Simulation summary

- orthorhombic intermetallic Sr2PdZn3 [Fmmm]: DFT (r2SCAN) mean Bader basin volume V_Bader of Sr 20.3 Å³, mean Bader basin volume V_Bader of Pd 30.7 Å³, mean Bader basin volume V_Bader of Zn 25.2 Å³
- Ca3P4O13 [C2/c]: DFT (r2SCAN) mean Bader basin volume V_Bader of Ca 12.3 Å³, mean Bader basin volume V_Bader of P 2.8 Å³, mean Bader basin volume V_Bader of O 15.4 Å³
- CrPO4 [Pnma]: r2SCAN+U mean Bader basin volume V_Bader of Cr 8.0 Å³, mean Bader basin volume V_Bader of P 2.8 Å³, mean Bader basin volume V_Bader of O 13.1 Å³
- monoclinic rubidium cerium scandium sulfide Rb2Ce2ScS6 [C2/m]: r2SCAN+rVV10 mean Bader basin volume V_Bader of Rb 28.6 Å³, mean Bader basin volume V_Bader of Ce 19.2 Å³, mean Bader basin volume V_Bader of Sc 10.4 Å³, mean Bader basin volume V_Bader of S 33.6 Å³
- tetragonal intermetallic Ba2PdPt3In4 [P-4m2]: DFT (r2SCAN) mean Bader basin volume V_Bader of Ba 26.2 Å³, mean Bader basin volume V_Bader of Pd 23.2 Å³, mean Bader basin volume V_Bader of Pt 29.0 Å³, mean Bader basin volume V_Bader of In 20.8 Å³
- monoclinic rubidium potassium copper chloride RbK2Cu2Cl6 [C2/m]: r2SCAN+U+rVV10 mean Bader basin volume V_Bader of Rb 28.1 Å³, mean Bader basin volume V_Bader of K 20.8 Å³, mean Bader basin volume V_Bader of Cu 14.7 Å³, mean Bader basin volume V_Bader of Cl 33.2 Å³
- triclinic C18H14ClN3 [P-1]: r2SCAN+rVV10 mean Bader basin volume V_Bader of C 10.3 Å³, mean Bader basin volume V_Bader of H 6.4 Å³, mean Bader basin volume V_Bader of N 13.2 Å³, mean Bader basin volume V_Bader of Cl 31.4 Å³
- TaRhCu [Imm2]: DFT (r2SCAN) mean Bader basin volume V_Bader of Ta 13.6 Å³, mean Bader basin volume V_Bader of Rh 17.1 Å³, mean Bader basin volume V_Bader of Cu 12.4 Å³
- tetragonal strontium manganese platinum antimonide Sr2MnPt4Sb3 [P-4m2]: DFT (r2SCAN) mean Bader basin volume V_Bader of Sr 18.8 Å³, mean Bader basin volume V_Bader of Mn 14.4 Å³, mean Bader basin volume V_Bader of Pt 26.2 Å³, mean Bader basin volume V_Bader of Sb 22.7 Å³
- orthorhombic vanadium molybdenum boride VMoB3 [Cmcm]: DFT (r2SCAN) mean Bader basin volume V_Bader of V 8.1 Å³, mean Bader basin volume V_Bader of Mo 12.4 Å³, mean Bader basin volume V_Bader of B 7.8 Å³
- tetragonal intermetallic Ti3Ir2Au [P4/mmm]: DFT (r2SCAN) mean Bader basin volume V_Bader of Ti 9.7 Å³, mean Bader basin volume V_Bader of Ir 21.0 Å³, mean Bader basin volume V_Bader of Au 22.6 Å³
- tetragonal intermetallic TaFe4Al3 [P4/mmm]: DFT (r2SCAN) mean Bader basin volume V_Bader of Ta 13.9 Å³, mean Bader basin volume V_Bader of Fe 16.7 Å³, mean Bader basin volume V_Bader of Al 7.4 Å³
- orthorhombic intermetallic La4Ni3Ru [Pmm2]: DFT (r2SCAN) mean Bader basin volume V_Bader of La 23.7 Å³, mean Bader basin volume V_Bader of Ni 21.0 Å³, mean Bader basin volume V_Bader of Ru 24.5 Å³
- orthorhombic intermetallic La4NiCu3 [Pmm2]: DFT (r2SCAN) mean Bader basin volume V_Bader of La 26.0 Å³, mean Bader basin volume V_Bader of Ni 22.2 Å³, mean Bader basin volume V_Bader of Cu 23.0 Å³
- monoclinic gallium aluminum vanadium oxide Ga2AlVO6 [C2/c]: r2SCAN+U mean Bader basin volume V_Bader of Ga 8.4 Å³, mean Bader basin volume V_Bader of Al 3.2 Å³, mean Bader basin volume V_Bader of V 7.9 Å³, mean Bader basin volume V_Bader of O 12.5 Å³
- tetragonal gallium niobium oxide GaNbO4 [I-4]: r2SCAN+rVV10 mean Bader basin volume V_Bader of Ga 9.1 Å³, mean Bader basin volume V_Bader of Nb 12.0 Å³, mean Bader basin volume V_Bader of O 20.1 Å³